DFT results

compound	system	functional	remark	result
a-HfO2 with OH coverage of 6.7 nm⁻²	C atom (bonded to 3 H and N; one of 8 alike) of intact adsorbed Zr(NMe2)4, coverage 0.84 × 10¹⁴ cm⁻²	r2SCAN ΔSCF on r2SCAN+rVV10 geometries	its lab check passed, but had no case like this; one small patch, and a learned potential made the glass; at best metastable, as a reacted form is lower; a bond of the surface opens	C 1s XPS peak position on a binding-energy scale zeroed at the adsorbate-free surface's vacuum level and calibrated with one measured line 290.34 eV
the gas-phase dissociation C2H3 → CH2 + CH	parent molecule: vinyl radical	CCSD(T)//ωB97X-D3(BJ)	not checked against measurements	dissociation energy at 0 K 6.99 eV
CoSi2(331) slab	fluorite structure, unreconstructed, vicinal to (111), terraces terminated by a complete Si-Co-Si trilayer, third most stable edge termination in PBEsol at mid-range chemical potentials, lowest-coordinated atom 4-fold Co, Si deficit of 1 per period relative to bulk plus terraces	RPBE on rescaled PBEsol geometries	not checked against measurements	E_surf (chemical potentials midway between the pure elements' limits) 1.88 J m⁻²
bare Ta(110) surface	C atom (bonded to 3 H and O) of intact adsorbed MeOH, coverage 0.81 × 10¹⁴ cm⁻²	PBEsol ΔSCF on r2SCAN+rVV10 geometries	not checked against measurements; at best metastable, as a reacted form is lower	core-level C 1s binding-energy shift (relative to C bonded to 3 H and O in gaseous MeOH, after adding the adsorbate-free surface's work function) -1.24 eV
hydroxyl-covered anatase TiO2(001) with a terminal OH density of 4.7 × 10¹⁴ cm⁻²	F atom (in F5Mo; bonded to Mo; one of 3 alike) of reacted MoF6 (split into F5MoO (with O from the slab, on Ti) and F (on Ti)), coverage 0.78 × 10¹⁴ cm⁻²	r2SCAN on r2SCAN+rVV10 geometries	the real surface's full reconstruction is left out; other products may be lower	ground-state partial charge on F from Bader analysis -0.56 e; range of initial-state F 1s core-level shifts among like atoms (max − min) 0.24 eV
O vacancy near the SiO2/Si(001) interface (model 2)	1.4 Å into the Si from interface 1, total charge 0, reaction: Si-Si + NH3 → Si-NH2 + H-Si	r2SCAN + transition-state theory with a kT/h prefactor	one path at one site in one model; the bonds that change differ from those named; may include a change elsewhere in the stack; not checked against measurements	log10(k_forward [s⁻¹]), ZPE included, at 125 °C 0.5; log10(k_forward [s⁻¹]), ZPE included, at 400 °C 5.8; log10(k_rev/s⁻¹) with zero-point energy correction at 125 °C 3.2; log10(k_rev/s⁻¹) with zero-point energy correction at 400 °C 7.4
reaction SiIN(C(CH3)(NCH3))(CH3)* → SiN(C(CH3)(NCH3))(CH3)* + I* on Sc/Si-terminated ScSi(010) (axes c < a < b)	-	harmonic transition-state theory on r2SCAN+rVV10//rev-vdW-DF2	the same calculation in rev-vdW-DF2 missed its lab check on barriers; the program warned about an electronic state; the barrier may be far too high, as the path may not begin at the reactant's lowest pose	log₁₀ of the forward rate constant kf (s⁻¹) at 200 °C -2.4; log₁₀ of the forward rate constant kf (s⁻¹) at 300 °C 0.2; log₁₀ of the forward rate constant kf (s⁻¹) at 400 °C 2.0; log10 of the reverse rate coefficient in s⁻¹ per surface site at 300 °C, for unit coverages of the reacting species -12.8
gas-phase dissociation PH(iPr) → PH + iPr	-	CCSD(T)//ωB97X-D3(BJ)	not checked against measurements	dissociation energy at 0 K 2.64 eV